Computed values

Crystal & Space group & Case & Functional & Remark & Result \\
\hline
silicon vacancy near the interface between SiO2 and Si(001) in model 3 & - & 0.6 Å on the Si side of interface 2, site with 2 O and 2 Si bonded neighbours & DFT-HSE06 & one site in one model; one charge is only metastable; includes a wider rearrangement of the stack; not converged with the cell's size; this method missed its lab check; includes rebonding & mass-weighted displacement ΔQ between the charge states (0/-1) 8.3 amu^½ Å \\
beta-Si3N4 & - & N vacancy defect, N site with Si coordination number 3 and average bond distance 1.73 Å, supercell moment 1 μB for charge +2, 0 μB for charge +1 & DD-r2SCAN & one charge is never the lowest (negative U) & mass-weighted displacement ΔQ between the charge states (+2/+1) 2.91 amu^½ Å; largest displacement of an atom between the charge states (+2/+1) 0.30 Å \\
alpha-quartz SiO2 & P3_221 & native Si interstitial, total magnetic moment 0 μB for q = +2 and 1 μB for q = +1, metastable configuration at q = +2 & DFT-HSE06 & - & mass-weighted displacement ΔQ between the charge states (+2/+1) 7.72 amu^½ Å; largest displacement of an atom between the charge states (+2/+1) 0.80 Å \\
3C-SiC & F-43m & Ni on Si's site, net spin 0 μB at charge +2 and 1 μB at charge +1 & DFT-HSE06 & - & mass-weighted displacement ΔQ between the charge states (+2/+1) 0.73 amu^½ Å; largest displacement of an atom between the charge states (+2/+1) 0.07 Å \\
c-Si & - & Mo at an interstitial site, N↑ − N↓ equivalent to 1 μB at q = +1 and 0 μB at q = 0 & DD-r2SCAN & - & mass-weighted displacement ΔQ between the charge states (+1/0) 0.97 amu^½ Å; largest displacement of an atom between the charge states (+1/0) 0.07 Å \\
monoclinic HfO2 & P21/c & Y on Hf's site, net spin 1 μB at charge 0 and 0 μB at charge -1 & DD-r2SCAN & the same atoms are lower as another defect & mass-weighted displacement ΔQ between the charge states (0/-1) 3.55 amu^½ Å; largest displacement of an atom between the charge states (0/-1) 0.17 Å \\
bixbyite In2O3 & - & complex formed by an O vacancy defect and an O vacancy defect, total magnetic moment 1 μB for q = +3 and 0 μB for q = +2, metastable configuration at q = +3 & DD-r2SCAN & one charge is never the lowest (negative U); the pair isn't bound at some charges & mass-weighted displacement ΔQ between the charge states (+3/+2) 3.09 amu^½ Å; largest displacement of an atom between the charge states (+3/+2) 0.24 Å \\
beta-Ga2O3 & C2/m & C at an interstitial site, total magnetic moment 1 μB for q = +3 and 0 μB for q = +2, metastable configuration at q = +3 & HISS & one charge is never the lowest (negative U) & mass-weighted displacement ΔQ between the charge states (+3/+2) 5.96 amu^½ Å; largest displacement of an atom between the charge states (+3/+2) 0.78 Å \\
singly coordinated O bonded to one Si near the a-SiO2/monolayer MoS2 interface & - & at a depth of 0.5 Å in amorphous SiO2 from interface 1 & HSE06+D3(BJ) & one site in one model; includes a wider rearrangement of the stack; not converged with the cell's size; this method missed its lab check; includes rebonding & mass-weighted displacement ΔQ between the charge states (+1/-1) 61.6 amu^½ Å \\
ordered Hf0.5Zr0.5O2 & Pc & Zr vacancy defect, N↑ − N↓ equivalent to 1 μB at q = -1 and 0 μB at q = -2 & HISS & - & mass-weighted displacement ΔQ between the charge states (-1/-2) 2.77 amu^½ Å; largest displacement of an atom between the charge states (-1/-2) 0.25 Å \\
α-GaN & - & Mo at an interstitial site, N↑ − N↓ equivalent to 3 μB at q = +3 and 2 μB at q = +2 & DFT-r2SCAN & - & mass-weighted displacement ΔQ between the charge states (+3/+2) 2.45 amu^½ Å; largest displacement of an atom between the charge states (+3/+2) 0.23 Å \\
V_O near the a-Al2O3/a-In3GaZn2O8 interface & - & distance to interface 2 = 0.6 Å, in a-In3GaZn2O8, nearest neighbors 1 × Al, 1 × Ga, 1 × In & DFT-HSE06 & one site in one model; one charge is only metastable; the glass itself may hold the carrier; not converged with the cell's size; a lower structure may be missing; this method missed its lab check; includes rebonding & mass-weighted displacement ΔQ between the charge states (+2/0) 21.7 amu^½ Å \\
B4 ZnO & - & Rh substituting for Zn, N↑ − N↓ equivalent to 2 μB at q = +1 and 3 μB at q = 0 & DD-r2SCAN & - & mass-weighted displacement ΔQ between the charge states (+1/0) 6.79 amu^½ Å; largest displacement of an atom between the charge states (+1/0) 0.83 Å \\
alpha-Ge & - & vanadium at an interstitial site, N↑ − N↓ equivalent to 3 μB at q = +2 and 4 μB at q = +1 & DFT-HSE06 & - & mass-weighted displacement ΔQ between the charge states (+2/+1) 0.70 amu^½ Å; largest displacement of an atom between the charge states (+2/+1) 0.02 Å \\
wurtzite AlN & P63mc & Ni on Al's site, net spin 2 μB at charge -1 and 1 μB at charge -2 & DFT-r2SCAN & - & mass-weighted displacement ΔQ between the charge states (-1/-2) 2.25 amu^½ Å; largest displacement of an atom between the charge states (-1/-2) 0.27 Å \\
monoclinic ZrO2 & - & Zr vacancy defect, total magnetic moment 0 μB for q = -2 and 1 μB for q = -3, metastable configuration at q = -3 & HISS & one charge is never the lowest (negative U) & mass-weighted displacement ΔQ between the charge states (-2/-3) 6.89 amu^½ Å; largest displacement of an atom between the charge states (-2/-3) 1.23 Å \\